formula	symmetry	theory	ΔE$_{f}$ [eV/atom]
ordered Ag$_{2}$Te$_{0.5}$Se$_{2.5}$	I4/m	DFT (r2SCAN)	-0.08
Nb$_{7}$Pt$_{2}$N$_{6}$	R3m	DFT (r2SCAN)	-1.15
Ca2CuO2I2	P4/mcc	r²SCAN+U+rVV10	-1.99
GeSi$_{35}$C$_{36}$	P3m1	DFT (r2SCAN)	-0.26
AgNb3O8	C2/c	DFT (r2SCAN)	-2.56
Al$_{2}$Tl$_{2}$Hf$_{8}$N$_{5}$	P$\bar{3}$m1	DFT (PBEsol)	-1.21
IrCo$_{3}$	P2/c	DFT (r2SCAN)	0.04
Mg$_{15}$CuO$_{16}$	I4/mmm	r²SCAN+U	-2.89
K2CuAs	Cmcm	hybrid DFT (HSE06)	-0.42
MoGeSi	P4/nmm	DFT (r2SCAN)	-0.14
Hf$_{2}$N$_{2}$Te	Immm	hybrid DFT (HSE06)	-1.55
Ta$_{4}$KBTe$_{4}$	Ima2	DFT (r2SCAN)	-0.68
ScMgLiTe$_{3}$	P6$_{3}$22	r²SCAN+rVV10	-1.23
Ca3Ga3TaSi2O14	P321	hybrid DFT (HSE06)	-2.77
ScHfAl	Cmmm	DFT (r2SCAN)	-0.23
LaIr2InN	Cmcm	DFT (r2SCAN)	-0.50
TlNaS$_{3}$	P$\bar{1}$	r²SCAN+rVV10	-0.53
Ca4Ge3Si(BO3)8	P-1	DFT (r2SCAN)	-2.67
Zr5C4O	R-3m	DFT (r2SCAN)	-1.39
delafossite CoCuO$_{2}$	R$\bar{3}$m	DFT (r2SCAN)	-1.11
Zn$_{16}$Ge$_{15}$BiSb$_{31}$Te	P1	HSEsol	-0.03
Sr4MnTiO8	Cmmm	r²SCAN+U	-3.07
Ga$_{2}$Nb$_{3}$	P4/mbm	DFT (r2SCAN)	-0.45
RuBa$_{2}$Ge$_{3}$	P$\bar{6}$2m	DFT (r2SCAN)	-0.53